Calculated properties

- Zn(pyrazine)[Pt(CN)4] at −0.4% strain: the DFT code (rVV10) SO2 binding energy 73.5 kJ mol⁻¹, CO2 binding energy 44.2 kJ mol⁻¹, maximum diameter of a sphere that can diffuse through 4.0 Å, void fraction 53.6 %
- BaSrSi2O6 (P2_1, No. 4): r2SCAN atomic volume 15.2 Å^3/atom
- Zn dopant in GaN: HSE06 multiphonon capture (equal parabolas, linear coupling) plus radiative capture log₁₀ of the hole capture coefficient C_p -5.22 cm³/s
- (110)-oriented L21 LaAg2In surface: PBE vacuum work function 3.45 eV
- SrScSb (P4/nmm, No. 129): r²SCAN+rVV10 max. atomic moment 0.80 μ_B, J_s 0.22 T, unsigned degree of spin polarisation at E_F 23 %, ferromagnetic stabilization energy relative to the lowest competing magnetic order 8.2 meV per magnetic atom
- LiW2P3 (P6_3/mmc, No. 194), spin-unpolarized: PBE ΔE_f -0.47 eV/atom
- CeNiSi2 (Cmcm): r2SCAN magnetic moment 0.00 Bohr magnetons per atom
- YZrRe4 (P-3m1, No. 164): PBE ΔE_f -0.28 eV/atom
- BiScO3 (R-3), (0001) surface: r²SCAN+D4 γ_surf 0.17 J m⁻²
- Li4Sr3AlP2 (R3m, No. 160): r2SCAN atomic volume 24.2 Å^3/atom
- TaP (I41md): r²SCAN+rVV10 crystal density 11.26 g/cc, energy relative to competing phases -189 meV/atom, E_coh per atom 6.99 eV/atom, DOS at E_F 0.04 per eV per atom; vs measured: density = 11.1 g/cm³
- Ba2Be3O5 (P321, No. 150): r²SCAN+rVV10 crystal density 4.67 g/cc, E_coh per atom 5.99 eV/atom